Simulation summary

Wulff shape of monoclinic (P21/c) Hf0.5Zr0.5O2, with water at a chemical potential of -1.5 eV from a free molecule's energy at 0 K, built from the faces (-101), (-111), (001), (010), (011), (100), (101), (110), (111) by r2SCAN+rVV10 (remark: not checked against measurements) → fractional surface area of the (111) facets 20 %